First-principles data

| compound | space group | method | density of states at the Fermi energy [per eV per atom] |
|---|---|---|---|
| NiAsSe | P2₁3 | r2SCAN | 0.52 |
| Mg5RhIr2 | Pbam | r2SCAN | 0.23 |
| Ba4RhAg2 | C2/m | r2SCAN | 0.57 |
| Ag₅Te₂Se₂ | C2/m | r²SCAN+rVV10 | 0.32 |